Simulation summary

crystal, symmetry, system, method, remark, result
trigonal Ge3STe2, "P-3m1, trigonal", -, WC, doubtful: the gap is so narrow that the bands may be inverted, directionally averaged hole effective mass (harmonic mean) 0.018 m_0
tetragonal Ti3Pt2NiGe3 (titanium platinum nickel germanide), "I-4m2, tetragonal", +3.6% biaxial (001) strain at constant perpendicular cell length, r²SCAN, -, ⟨d_NN⟩ 2.575 Å; shortest bond length from Ni to its first coordination sphere 2.541 Å; maximum distance from Ni to its first-shell neighbors 2.546 Å
cubic perovskite CaNbO3, Pm-3m, -, PET-OMAD-S (machine-learned potential), -, atomic volume 12.6 Å3/atom
orthorhombic BaCaTi2O6 (barium calcium titanium oxide), "Pmm2, orthorhombic", -, PBE, -, calculated minimum direct band gap 2.360 eV